First-principles data

Ge1 La2 Ni3 [P$\bar{6}$m2]; DFT-PBEsol (remark: without LO-TO splitting); top zone-centre optical mode 250 cm-1